Formula  System  Theory  Remark  Shortest bond length O-Zr [Å]  Longest bond length O-Zr [Å]  Bond length O-Hf (to the adsorbate) [Å]
(-111)-oriented monoclinic ZrO2 after surface hydroxylation (4.5 × 10¹⁴ OH/cm² in bridging sites)  surface O atom (bonded to 2 Zr, and to Hf of the adsorbate; 0.4 Å below the adsorbate-free surface's top heavy atom) beside the adsorbed product of the step O-H* + O-Hf(NEtMe)3* → (O)2Hf(NEtMe)2* + HNEtMe (earlier: Hf(NEtMe)4 binds at O-H and loses NEtMe as HNEtMe), at a coverage of 0.75/nm²  r2SCAN+rVV10  the product may have lower forms  2.05  2.18  2.03